Relaxed structures from a DFT study of Be on Al's site at the Al core of the 30° Shockley partial in AlAs (F-43m)

They can include metastable forms and reference structures, such as a clean host or a free molecule. Learned potentials proposed many of the starting structures, and made any amorphous part.

The defect in the perfect supercell (Al287As288Be), relaxed in r2SCAN:
576
Lattice="20.8685 -19.675 0 20.8685 19.675 0 0 0 16.0646" pbc="T T T"
As 20.868 -17.216 0
Al 23.186 -16.395 0
As 16.232 -13.939 0
As 23.189 -13.936 0
Al 18.551 -13.118 0
Al 25.508 -13.114 -0.001
As 11.594 -10.659 0
As 18.551 -10.658 0
As 25.51 -10.656 -0.001
Al 13.913 -9.839 0
Al 20.871 -9.838 0
As 13.913 -7.378 0
As 20.872 -7.378 0
Al 9.273 -6.559 0
Al 16.233 -6.558 0
Al 23.194 -6.56 0
As 9.274 -4.099 0
As 16.232 -4.098 0
As 23.191 -4.1 0
Al 4.634 -3.279 0
Al 11.593 -3.278 0
Al 18.552 -3.278 0
As 4.637 -0.819 0
As 11.593 -0.818 -0.001
As 18.55 -0.818 0
As 25.509 -0.823 0
As 39.417 -0.822 -0.001
Al 6.955 0.002 0
Al 13.912 0.004 -0.001
Al 20.87 0.001 0
As 6.956 2.461 -0.001
As 13.911 2.464 -0.001
As 20.868 2.461 -0.001
As 27.827 2.455 0
As 34.782 2.453 -0.001
Al 9.274 3.285 -0.001
Al 16.229 3.287 -0.001
Al 23.188 3.28 -0.001
Al 30.147 3.271 0
Al 37.099 3.274 -0.001
As 9.276 5.743 -0.001
As 23.186 5.739 -0.001
As 30.145 5.734 0
Al 25.505 6.558 0
Al 32.463 6.554 0
As 25.504 9.017 -0.001
Al 27.823 9.836 0
As 27.823 12.296 0
Al 23.18 13.117 -0.001
As 23.185 15.577 -0.001
Al 20.865 19.674 -0.001
Al 19.709 -16.397 2.008
As 19.71 -13.937 2.008
As 26.666 -13.936 2.008
Al 15.073 -13.12 2.008
Al 22.03 -13.116 2.008
As 15.073 -10.658 2.008
As 22.031 -10.657 2.008
As 28.986 -10.655 2.006
Al 10.434 -9.839 2.008
Al 17.392 -9.838 2.008
Al 24.351 -9.837 2.007
As 10.434 -7.379 2.008
As 17.392 -7.378 2.008
As 24.357 -7.378 2.006
As 31.31 -7.374 2
Al 12.753 -6.559 2.008
Al 19.713 -6.558 2.008
Al 26.683 -6.562 1.999
Al 33.643 -6.575 1.952
As 5.795 -4.099 2.008
As 12.753 -4.098 2.008
As 19.711 -4.098 2.008
As 26.673 -4.102 2.007
As 33.621 -4.108 2
Al 8.114 -3.279 2.008
Al 15.072 -3.278 2.008
Al 22.032 -3.28 2.008
Al 28.997 -3.29 1.999
Al 35.936 -3.289 1.999
As 1.158 -0.82 2.007
As 8.115 -0.819 2.008
As 15.071 -0.817 2.007
As 22.03 -0.82 2.008
As 28.989 -0.827 2.006
As 35.941 -0.824 2.006
Al 3.476 0 2.008
Al 10.433 0.003 2.007
Al 17.39 0.004 2.008
Al 24.35 -0.002 2.007
Al 31.312 -0.019 1.999
Al 38.257 -0.004 2.006
As 31.307 2.447 2.006
As 3.478 2.459 2.008
As 10.433 2.462 2.007
As 17.389 2.464 2.007
As 24.348 2.458 2.008
As 38.26 2.458 2.008
Al 5.796 3.281 2.008
Al 12.751 3.286 2.006
Al 19.708 3.283 2.007
Al 26.667 3.276 2.008
Al 33.623 3.272 2.007
As 12.75 5.745 2.004
As 19.707 5.742 2.006
As 26.665 5.736 2.008
As 33.623 5.735 2.008
Al 8.116 6.563 2.006
Al 15.065 6.577 2.001
Al 22.025 6.561 2.007
Al 28.985 6.554 2.008
As 15.059 9.037 1.992
As 22.024 9.02 2.006
As 28.984 9.015 2.008
Al 10.439 9.845 1.999
Al 17.379 9.846 2.004
Al 24.343 9.838 2.007
As 17.37 12.303 1.992
As 24.343 12.297 2.007
Al 19.691 13.117 2.001
Al 26.662 13.116 2.008
As 19.704 15.577 2.005
Al 22.022 16.395 2.007
As 20.868 -17.216 4.016
Al 23.187 -16.396 4.016
As 16.232 -13.937 4.016
As 23.188 -13.936 4.016
Al 18.551 -13.117 4.016
Al 25.507 -13.116 4.016
As 11.594 -10.659 4.016
As 18.552 -10.657 4.016
As 25.508 -10.657 4.016
Al 13.913 -9.839 4.016
Al 20.872 -9.837 4.016
Al 27.829 -9.838 4.013
As 13.913 -7.378 4.016
As 20.874 -7.377 4.016
As 27.831 -7.379 4.015
Al 9.273 -6.559 4.016
Al 16.233 -6.558 4.016
Al 23.195 -6.56 4.014
Al 30.154 -6.564 4.007
As 9.274 -4.099 4.016
As 16.232 -4.097 4.016
As 23.192 -4.1 4.016
As 30.148 -4.103 4.015
As 37.097 -4.1 4.013
Al 4.634 -3.28 4.016
Al 11.593 -3.278 4.016
Al 18.552 -3.277 4.016
Al 25.513 -3.283 4.014
Al 32.471 -3.291 4.007
As 4.636 -0.82 4.016
As 11.593 -0.818 4.015
As 18.55 -0.817 4.016
As 25.51 -0.823 4.016
As 32.466 -0.827 4.015
As 39.418 -0.82 4.016
Al -0.002 -0.001 4.016
Al 6.954 0.001 4.016
Al 13.911 0.004 4.015
Al 20.87 0.001 4.016
Al 27.831 -0.006 4.014
Al 34.783 -0.006 4.014
As 6.955 2.46 4.016
As 13.911 2.464 4.014
As 20.868 2.461 4.016
As 27.827 2.455 4.016
As 34.782 2.456 4.016
Al 9.274 3.282 4.015
Al 16.228 3.288 4.014
Al 23.188 3.279 4.016
Al 30.148 3.27 4.014
Al 37.1 3.276 4.016
As 9.274 5.74 4.015
As 16.225 5.748 4.011
As 23.186 5.739 4.016
As 30.145 5.733 4.016
Al 11.593 6.564 4.014
Al 18.545 6.564 4.014
Al 25.505 6.557 4.016
Al 32.463 6.554 4.016
As 11.593 9.022 4.013
As 18.544 9.023 4.012
As 25.504 9.017 4.016
Al 13.912 9.845 4.01
Al 20.862 9.841 4.014
Al 27.823 9.835 4.017
As 13.906 12.302 4.002
As 20.859 12.3 4.011
As 27.822 12.296 4.016
Al 16.224 13.114 4.01
Al 23.178 13.117 4.014
As 23.184 15.576 4.015
Al 18.545 16.394 4.014
Al 19.709 -16.397 6.024
As 19.71 -13.936 6.024
As 26.665 -13.936 6.024
Al 15.073 -13.118 6.024
Al 22.029 -13.116 6.025
As 15.073 -10.657 6.024
As 22.03 -10.657 6.025
As 28.985 -10.656 6.024
Al 10.434 -9.84 6.024
Al 17.393 -9.837 6.024
Al 24.35 -9.838 6.024
As 10.434 -7.379 6.024
As 17.393 -7.377 6.024
As 24.352 -7.379 6.025
As 31.305 -7.378 6.024
Al 12.753 -6.558 6.024
Al 19.714 -6.558 6.025
Al 26.673 -6.561 6.024
Al 33.626 -6.563 6.024
As 5.795 -4.099 6.024
As 12.753 -4.098 6.024
As 19.712 -4.098 6.024
As 26.67 -4.101 6.025
As 33.623 -4.102 6.024
Al 8.113 -3.279 6.024
Al 15.072 -3.277 6.024
Al 22.033 -3.28 6.024
Al 28.992 -3.286 6.024
Al 35.941 -3.285 6.023
As 1.158 -0.82 6.024
As 8.114 -0.82 6.024
As 15.071 -0.817 6.024
As 22.03 -0.82 6.024
As 28.988 -0.824 6.025
As 35.941 -0.822 6.024
Al 3.476 0 6.024
Al 10.433 0.002 6.024
Al 17.39 0.005 6.024
Al 24.351 -0.002 6.024
Al 31.308 -0.009 6.024
Al 38.258 -0.003 6.024
As 3.478 2.459 6.024
As 10.433 2.461 6.024
As 17.387 2.466 6.023
As 24.348 2.458 6.024
As 31.306 2.454 6.025
As 38.259 2.458 6.024
Al 5.796 3.28 6.024
Al 12.751 3.284 6.023
Al 19.708 3.283 6.023
Al 26.668 3.275 6.024
Al 33.624 3.274 6.024
As 12.751 5.742 6.023
As 19.705 5.742 6.023
As 26.666 5.736 6.024
As 33.623 5.736 6.024
Al 8.116 6.56 6.024
Al 15.069 6.566 6.023
Al 22.025 6.561 6.023
Al 28.985 6.553 6.024
As 15.067 9.023 6.023
As 22.023 9.02 6.023
As 28.984 9.014 6.024
Al 10.437 9.839 6.023
Al 17.386 9.841 6.023
Al 24.342 9.838 6.024
As 17.385 12.3 6.023
As 24.34 12.298 6.023
Al 19.702 13.117 6.023
Al 26.66 13.116 6.024
As 19.706 15.577 6.024
Al 22.024 16.396 6.024
As 20.869 -17.216 8.033
Al 23.187 -16.396 8.033
As 16.232 -13.937 8.033
As 23.188 -13.936 8.033
Al 18.551 -13.117 8.033
Al 25.507 -13.116 8.033
As 11.594 -10.659 8.033
As 18.552 -10.657 8.033
As 25.508 -10.657 8.033
Al 13.913 -9.839 8.033
Al 20.872 -9.837 8.033
Al 27.829 -9.837 8.034
As 13.913 -7.378 8.032
As 20.873 -7.377 8.033
As 27.831 -7.379 8.034
Al 9.273 -6.559 8.032
Al 16.233 -6.558 8.032
Al 23.195 -6.56 8.035
Al 30.155 -6.564 8.04
As 9.274 -4.099 8.032
As 16.232 -4.097 8.032
As 23.192 -4.1 8.033
As 30.148 -4.103 8.034
As 37.097 -4.1 8.034
Al 4.634 -3.279 8.032
Al 11.592 -3.278 8.032
Al 18.552 -3.277 8.032
Al 25.513 -3.283 8.034
Al 32.471 -3.291 8.04
As 4.636 -0.82 8.032
As 11.593 -0.818 8.032
As 18.55 -0.817 8.031
As 25.51 -0.823 8.033
As 32.466 -0.827 8.034
As 39.418 -0.82 8.033
Al -0.002 -0.001 8.033
Al 6.954 0.001 8.032
Al 13.911 0.004 8.032
Al 20.87 0.001 8.032
Al 27.831 -0.006 8.034
Al 34.783 -0.006 8.034
As 6.955 2.46 8.032
As 13.911 2.464 8.032
As 20.868 2.461 8.031
As 27.827 2.455 8.033
As 34.782 2.456 8.033
Al 9.274 3.282 8.032
Al 16.228 3.288 8.033
Al 23.188 3.28 8.032
Al 30.148 3.27 8.035
Al 37.1 3.277 8.033
As 9.274 5.741 8.032
As 16.226 5.748 8.035
As 23.186 5.739 8.031
As 30.145 5.733 8.033
Al 11.592 6.564 8.032
Al 18.545 6.564 8.032
Al 25.505 6.558 8.032
Al 32.463 6.554 8.033
As 11.593 9.022 8.034
As 18.544 9.022 8.034
As 25.504 9.017 8.031
Al 13.912 9.845 8.036
Al 20.862 9.841 8.032
Al 27.823 9.835 8.032
As 13.906 12.302 8.046
As 20.859 12.3 8.036
As 27.822 12.296 8.032
Al 16.224 13.113 8.036
Al 23.179 13.117 8.033
As 23.184 15.576 8.032
Al 18.545 16.394 8.033
Al 19.709 -16.397 10.041
As 19.71 -13.936 10.041
As 26.666 -13.936 10.041
Al 15.073 -13.12 10.041
Al 22.029 -13.116 10.041
As 15.073 -10.658 10.041
As 22.031 -10.657 10.041
As 28.986 -10.655 10.042
Al 10.434 -9.839 10.04
Al 17.392 -9.838 10.041
Al 24.351 -9.837 10.042
As 10.434 -7.379 10.04
As 17.392 -7.377 10.04
As 24.357 -7.378 10.043
As 31.31 -7.374 10.048
Al 12.753 -6.558 10.04
Al 19.712 -6.558 10.041
Al 26.682 -6.562 10.05
As 5.795 -4.099 10.04
As 12.753 -4.098 10.04
As 19.711 -4.098 10.04
As 26.673 -4.102 10.043
As 33.621 -4.108 10.048
Al 8.114 -3.279 10.04
Al 15.072 -3.278 10.04
Al 22.032 -3.28 10.041
Al 28.997 -3.29 10.05
Al 35.936 -3.289 10.048
As 1.158 -0.82 10.041
As 8.115 -0.819 10.04
As 15.071 -0.817 10.04
As 22.03 -0.82 10.04
As 28.989 -0.827 10.043
As 35.94 -0.824 10.042
Al 3.476 0 10.041
Al 10.433 0.003 10.04
Al 17.39 0.004 10.04
Al 24.35 -0.002 10.041
Al 31.312 -0.018 10.05
Al 38.257 -0.004 10.042
As 31.307 2.448 10.043
As 3.478 2.459 10.041
As 10.433 2.463 10.04
As 17.389 2.464 10.04
As 24.348 2.458 10.04
As 38.26 2.458 10.041
Al 5.796 3.281 10.04
Al 12.751 3.286 10.04
Al 19.709 3.283 10.04
Al 26.667 3.276 10.041
Al 33.623 3.272 10.042
As 12.751 5.745 10.042
As 19.707 5.741 10.04
As 26.665 5.737 10.04
As 33.623 5.735 10.041
Al 8.116 6.563 10.041
Al 15.065 6.577 10.045
Al 22.025 6.561 10.039
Al 28.985 6.554 10.041
As 22.025 9.02 10.04
As 28.984 9.016 10.04
Al 10.439 9.844 10.047
Al 17.379 9.846 10.041
Al 24.343 9.838 10.04
As 24.343 12.297 10.04
Al 19.691 13.117 10.045
Al 26.662 13.116 10.04
As 19.704 15.577 10.042
Al 22.022 16.395 10.041
Al 33.644 -6.576 10.095
As 15.06 9.036 10.054
As 17.371 12.303 10.054
As 20.868 -17.216 12.049
Al 23.187 -16.395 12.049
As 16.232 -13.939 12.049
As 23.189 -13.936 12.049
Al 18.551 -13.118 12.049
Al 25.508 -13.114 12.049
As 11.594 -10.659 12.048
As 18.551 -10.658 12.049
As 25.51 -10.656 12.049
Al 13.913 -9.839 12.049
Al 20.871 -9.838 12.049
As 13.913 -7.378 12.048
As 20.872 -7.378 12.049
Al 9.273 -6.559 12.048
Al 16.233 -6.558 12.049
Al 23.194 -6.56 12.05
As 9.274 -4.098 12.048
As 16.232 -4.098 12.048
As 23.191 -4.1 12.049
Al 4.634 -3.279 12.048
Al 11.593 -3.278 12.048
Al 18.552 -3.278 12.048
As 4.637 -0.819 12.048
As 11.593 -0.818 12.048
As 18.55 -0.818 12.048
As 25.509 -0.822 12.049
As 39.417 -0.822 12.049
Al 6.955 0.002 12.048
Al 13.912 0.004 12.048
Al 20.87 0.001 12.048
As 6.956 2.461 12.048
As 13.911 2.464 12.048
As 20.868 2.461 12.048
As 27.827 2.455 12.049
As 34.782 2.453 12.049
Al 9.274 3.285 12.048
Al 16.229 3.287 12.048
Al 23.188 3.28 12.048
Al 30.147 3.271 12.049
Al 37.099 3.274 12.049
As 9.276 5.743 12.049
As 16.227 5.746 12.049
As 23.186 5.739 12.048
As 30.145 5.734 12.049
Al 11.592 6.574 12.049
Al 18.545 6.566 12.047
Al 25.505 6.558 12.048
Al 32.463 6.554 12.049
As 18.544 9.023 12.048
As 25.504 9.017 12.048
Al 20.861 9.841 12.047
Al 27.823 9.836 12.048
As 20.862 12.299 12.049
As 27.823 12.296 12.048
Al 23.18 13.117 12.048
As 23.185 15.577 12.048
Al 20.865 19.674 12.049
Al 27.831 -9.833 12.054
As 27.849 -7.376 12.055
Al 30.189 -6.577 12.094
As 30.157 -4.109 12.052
As 37.093 -4.104 12.055
Al 25.513 -3.284 12.051
Al 32.493 -3.323 12.094
As 32.469 -0.847 12.056
Al 27.831 -0.007 12.05
Al 34.78 -0.012 12.054
As 11.596 9.029 12.055
Al 13.9 9.904 12.059
Al 16.166 13.105 12.06
Al 18.536 16.391 12.05
As 13.841 12.351 12.17
Al 19.706 -16.4 14.057
As 19.709 -13.939 14.057
As 26.67 -13.931 14.056
Al 15.073 -13.12 14.057
Al 22.028 -13.117 14.057
As 15.073 -10.658 14.057
As 22.029 -10.658 14.057
As 29.001 -10.644 14.056
Al 10.434 -9.839 14.057
Al 17.392 -9.838 14.057
Al 24.35 -9.838 14.057
Al 31.314 -9.775 14.055
As 10.434 -7.379 14.056
As 17.392 -7.378 14.056
As 24.354 -7.379 14.057
As 31.447 -7.329 14.056
Al 12.753 -6.559 14.057
Al 19.713 -6.558 14.057
Al 26.678 -6.564 14.057
Be 33.617 -6.568 14.051
As 33.625 -4.254 14.056
As 5.795 -4.099 14.056
As 12.753 -4.098 14.056
As 19.711 -4.098 14.056
As 26.673 -4.103 14.057
Al 8.114 -3.279 14.056
Al 15.072 -3.278 14.056
Al 22.032 -3.28 14.057
Al 28.999 -3.292 14.057
Al 35.885 -3.317 14.055
As 1.159 -0.819 14.056
As 8.115 -0.819 14.056
As 15.072 -0.817 14.056
As 22.03 -0.82 14.056
As 28.99 -0.827 14.057
As 35.934 -0.843 14.057
Al 3.476 0.001 14.056
Al 10.433 0.003 14.056
Al 17.39 0.004 14.056
Al 24.35 -0.002 14.056
Al 31.312 -0.015 14.057
Al 38.248 -0.013 14.056
As 3.479 2.461 14.056
As 10.434 2.462 14.056
As 17.389 2.464 14.056
As 24.348 2.458 14.056
As 31.306 2.451 14.057
As 38.257 2.451 14.056
Al 5.798 3.284 14.056
Al 12.751 3.287 14.055
Al 19.708 3.283 14.056
Al 26.667 3.276 14.056
Al 33.623 3.273 14.057
As 12.751 5.745 14.055
As 19.707 5.742 14.055
As 26.665 5.737 14.056
As 33.623 5.735 14.057
Al 8.121 6.573 14.056
Al 15.066 6.577 14.055
Al 22.025 6.561 14.055
Al 28.985 6.554 14.057
As 15.06 9.033 14.055
As 22.024 9.02 14.055
As 28.984 9.015 14.056
Al 17.376 9.849 14.055
Al 24.343 9.838 14.056
As 17.377 12.305 14.055
As 24.343 12.298 14.056
Al 19.691 13.117 14.055
Al 26.662 13.116 14.056
As 19.706 15.577 14.056
Al 22.022 16.396 14.056
As 13.839 12.352 15.942
Al 30.19 -6.577 16.018
Al 32.494 -3.324 16.017
Al 13.9 9.905 16.05
Al 16.165 13.105 16.05
Al 27.831 -9.833 16.059
As 27.85 -7.376 16.058
As 30.157 -4.109 16.062
As 37.093 -4.104 16.057
Al 25.514 -3.283 16.063
As 32.47 -0.847 16.058
Al 27.831 -0.007 16.063
Al 34.78 -0.012 16.059
As 16.227 5.747 16.062
Al 11.592 6.575 16.061
Al 18.545 6.566 16.063
As 11.596 9.029 16.057
As 18.544 9.023 16.062
Al 20.861 9.841 16.063
As 20.862 12.299 16.062
Al 18.536 16.391 16.062
